DFT results

quartz (SiO2) in No. 154, S dopant on an O site (S_O) | r²SCAN | N_unpaired (q = +2): 0.0